Calculated properties

formula & case & theory & remark & electron-impact TICS at 50 eV [Å²] & electron-impact TICS at 70 eV [Å²] & electron-impact TICS at 100 eV [Å²] & electron-impact TICS at 200 eV [Å²] & electron-impact TICS at 500 eV [Å²] & electron-impact TICS at 1000 eV [Å²] \\
\hline
gaseous MnCp(CO)(NH3) & name: ammine(carbonyl)(cyclopentadienyl)manganese & binary-encounter-Bethe (BEB) theory on Hartree-Fock orbitals with an ωB97M-V threshold & not checked against measurements; a ground state's spin is unsure & 18.8 & 20.2 & 20.1 & 16.6 & 10.1 & 6.25 \\
gaseous TiF(NMe2) & name: (dimethylamido)fluorotitanium & binary-encounter-Bethe (BEB) theory on G0W0 levels//ωB97X-D3(BJ) & not checked against measurements & 13.0 & 13.9 & 13.8 & 11.3 & 6.86 & 4.21 \\
gaseous P(NEt2)2(OH) & name: bis(diethylamino)(hydroxy)phosphine & binary-encounter-Bethe (BEB) theory on G0W0 levels//ωB97X-D3(BJ) & not checked against measurements & 32.8 & 34.6 & 33.6 & 26.6 & 15.5 & 9.40 \\
gaseous BaMe & name: methylbarium & binary-encounter-Bethe (BEB) theory on G0W0 levels//ωB97X-D3(BJ) & not checked against measurements; too low, as an outer core shell is left out & 11.0 & 10.2 & 8.94 & 6.19 & 3.30 & 1.92 \\
gaseous Ta(NtBu)H2 & name: (tert-butylimido)dihydridotantalum & binary-encounter-Bethe (BEB) theory on G0W0 levels//ωB97X-D3(BJ) & not checked against measurements & 20.1 & 20.8 & 19.9 & 15.5 & 8.99 & 5.42 \\
gaseous ZrI3 & name: zirconium triiodide & binary-encounter-Bethe (BEB) theory on G0W0 levels//ωB97X-D3(BJ) & not checked against measurements & 21.5 & 21.0 & 19.2 & 13.9 & 7.65 & 4.51 \\